| formula | space group | theory | ΔEf [eV atom⁻¹] | experimental value |
|---|---|---|---|---|
| tetragonal GeS2 | I-42d | vdW-DF-cx | -0.35 | GeS2 (phase not stated): formation enthalpy = -0.4332 eV/atom (298 K) |
| Sr4Sc2O6Te | I4/mmm | r2SCAN+rVV10 | -3.25 | - |
| Fe2 K1 Li1 O12 Si4 | C2/m | r2SCAN+U | -2.65 | - |
| cadmium gallium oxide spinel | - | r²SCAN | -1.86 | formation enthalpy = -1355 kJ/mol, or -2.0064 eV/atom (298 K) |